Computed values

compound, theory, remark, result
a-Mo56Fe27Zr11W6, r2SCAN, a learned potential made the glass; some cells are partly ordered, "vibrational specific heat (harmonic, T = 500 K) 0.272 J g⁻¹ K⁻¹; vibrational specific heat (harmonic, T = 600 K) 0.274 J g⁻¹ K⁻¹"
amorphous Ge40S60, r2SCAN+rVV10, a learned potential made the glass, "vibrational specific heat (harmonic, T = 100 K) 0.272 J g⁻¹ K⁻¹; vibrational specific heat (harmonic, T = 150 K) 0.357 J g⁻¹ K⁻¹; vibrational specific heat (harmonic, T = 200 K) 0.410 J g⁻¹ K⁻¹; vibrational specific heat (harmonic, T = 250 K) 0.442 J g⁻¹ K⁻¹; vibrational specific heat (harmonic, T = 300 K) 0.462 J g⁻¹ K⁻¹; vibrational specific heat (harmonic, T = 400 K) 0.484 J g⁻¹ K⁻¹"
non-crystalline Hf0.62Y0.38O0.886N0.616, r2SCAN+rVV10, a learned potential made the glass, "vibrational specific heat (harmonic, T = 500 K) 0.336 J g⁻¹ K⁻¹; vibrational specific heat (harmonic, T = 600 K) 0.346 J g⁻¹ K⁻¹"
non-crystalline 54.4B2O3·21.1La2O3·12.3SiO2·12.3TiO2, r2SCAN+rVV10, a learned potential made the glass, "vibrational specific heat (harmonic, T = 100 K) 0.232 J g⁻¹ K⁻¹; vibrational specific heat (harmonic, T = 150 K) 0.334 J g⁻¹ K⁻¹; vibrational specific heat (harmonic, T = 200 K) 0.418 J g⁻¹ K⁻¹; vibrational specific heat (harmonic, T = 250 K) 0.488 J g⁻¹ K⁻¹; vibrational specific heat (harmonic, T = 300 K) 0.547 J g⁻¹ K⁻¹; vibrational specific heat (harmonic, T = 400 K) 0.639 J g⁻¹ K⁻¹"
amorphous Fe68B21Co11, r2SCAN, a learned potential made the glass, "vibrational specific heat (harmonic, T = 100 K) 0.228 J g⁻¹ K⁻¹; vibrational specific heat (harmonic, T = 150 K) 0.329 J g⁻¹ K⁻¹; vibrational specific heat (harmonic, T = 200 K) 0.391 J g⁻¹ K⁻¹; vibrational specific heat (harmonic, T = 250 K) 0.430 J g⁻¹ K⁻¹; vibrational specific heat (harmonic, T = 300 K) 0.456 J g⁻¹ K⁻¹; vibrational specific heat (harmonic, T = 400 K) 0.486 J g⁻¹ K⁻¹"
non-crystalline Ge24As39Se37, r2SCAN+rVV10, a learned potential made the glass, "vibrational specific heat (harmonic, T = 100 K) 0.220 J g⁻¹ K⁻¹; vibrational specific heat (harmonic, T = 150 K) 0.268 J g⁻¹ K⁻¹; vibrational specific heat (harmonic, T = 200 K) 0.291 J g⁻¹ K⁻¹; vibrational specific heat (harmonic, T = 250 K) 0.303 J g⁻¹ K⁻¹; vibrational specific heat (harmonic, T = 300 K) 0.311 J g⁻¹ K⁻¹; vibrational specific heat (harmonic, T = 400 K) 0.318 J g⁻¹ K⁻¹"
non-crystalline Ge33Te67, r2SCAN+rVV10, a learned potential made the glass, "vibrational specific heat (harmonic, T = 500 K) 0.225 J g⁻¹ K⁻¹; vibrational specific heat (harmonic, T = 600 K) 0.226 J g⁻¹ K⁻¹"
non-crystalline 42.5B2O3·24.2Al2O3·33.3SiO2, r2SCAN+rVV10, a learned potential made the glass, "vibrational specific heat (harmonic, T = 100 K) 0.299 J g⁻¹ K⁻¹; vibrational specific heat (harmonic, T = 150 K) 0.457 J g⁻¹ K⁻¹; vibrational specific heat (harmonic, T = 200 K) 0.597 J g⁻¹ K⁻¹; vibrational specific heat (harmonic, T = 250 K) 0.717 J g⁻¹ K⁻¹; vibrational specific heat (harmonic, T = 300 K) 0.820 J g⁻¹ K⁻¹; vibrational specific heat (harmonic, T = 400 K) 0.981 J g⁻¹ K⁻¹"